DFT results

Within DFT (PBEsol), BSb [F-43m] is found to have a calculated band-gap energy of 0.65 eV.